Computed values

According to r2SCAN+rVV10, the (001) surface of CdC6H6O6N2·5H2O [C2/c] (remark: may be polar) has a surface energy of 1.11 J/m2.
At the r2SCAN level, a (20-1)-oriented Ir3Co5 surface [C2/c, monoclinic] shows an adsorption energy of H by r2SCAN of -0.656 eV.